Cd₁₂Ge₁₇B₈O₅₈ in P4̄ by B3LYP => formation energy -1.80 eV per atom
chalcopyrite InCuTe₂ by PBE => formation energy -0.27 eV per atom [observed: formation enthalpy = -107.1 kJ/mol]